Computed values

La2FeTiO6 (space group P4/mmm, #123)
functional: DFT (r2SCAN)
remark: doubtful
N(E) within ~0.2 eV of EF: 0.209 states/eV per atom
spin polarization near the Fermi level: -99.08 %
maximum local spin moment: 3.845 Bohr magnetons

hafnium orthosilicate (HfSiO4) (space group P-4m2, #115)
functional: B3LYP
theoretical band gap Eg: 4.15 eV
lab value: HfSiO4 (amorphous): band gap 6.0 eV

Sr3HfVO7 (space group I4mm, #107)
functional: DFT (r2SCAN)
net magnetization: 0.08 μB/atom

CdMnTe2 (space group R3m, #160)
functional: DFT-PBE
remark: not the ground state
ΔHf: -0.27 eV atom⁻¹

arsenopyrite iron sulfarsenide, biaxially strained by +2% in the (100) plane
functional: hybrid DFT (HSE06)
theoretical band gap Eg: 1.42 eV
lab value: unstrained FeAsS (P21/c): band gap 0.78 eV

molybdenum (Mo), at a pressure of 9 GPa
functional: DFT (r2SCAN)
N(E) within ~0.2 eV of EF: 0.568 states/eV per atom
average band velocity magnitude at EF: 8.493 10⁵ m/s

CdZnSSe (space group P3m1, #156)
functional: PBEsol+D3(BJ)+U
atomic volume: 22.2 A^3/atom

K2ZrWO6 (space group P4/mmm, #123)
functional: DFT-PBEsol
unit-cell edge length a: 4.021 Å
unit-cell edge length c: 8.151 Å
crystal density: 5.662 g/cc
mean nearest-neighbour distance: 2.128 Å

Mg5CdO6 (space group Cmmm, #65), at a pressure of 5 GPa
functional: SevenNet-0 (machine-learned potential)
atomic volume: 10.2 A^3/atom

ZrNBr (space group Pmmn), +1.6% biaxial strain in the (001) plane
functional: r2SCAN+D3(BJ)
mean in-plane stress (negative in compression): 3.145 GPa

CdSeMoO6, two-dimensional crystal, biaxially strained in plane by +3%
functional: DFT-PBEsol
ionisation energy: 8.44 eV

La2CoZrO6 (space group P4/mmm, #123)
functional: MACE-MPA-0 (machine-learned potential)
atomic volume: 13.5 A^3/atom